Task: estimate the r²SCAN result for low-temperature orthorhombic La<sub>2</sub>CuO<sub>4</sub>.
Answer: E(VB) − E(VB−1) in the spin channel of the valence-band maximum 0.31 eV

Q: What does r²SCAN give for perovskite SrTaO2N (I4/mcm)?
A: The minimum Ta–O interatomic distance is 2.02 Å, the minimum Ta–N interatomic distance is 2.05 Å and the minimum Sr–O interatomic distance is 2.61 Å.